orthorhombic Sb2Se3 in Pnma, (201) surface, ending in Se over Sb, from the bulk band edges by HSE => electron affinity χ 4.09 eV [experiment: Sb2Se3 (Pnma): electron affinity = 4.15 eV]
Al1 Cu2 In1 Se4 (101) in I4̄, outermost layer Cu, subsurface Se, from the bulk band edges by r²SCAN => electron affinity χ 4.49 eV
foordite (SnNb₂O₆), (100) surface plane, outermost layer half a plane of Sn, subsurface O, from the bulk band edges by r²SCAN => electron affinity χ 3.32 eV
Li5 Nb1 O5 (110) in C2/m, outermost layer half a plane of O, subsurface 2 Li, from the bulk band edges by r²SCAN => electron affinity χ 2.28 eV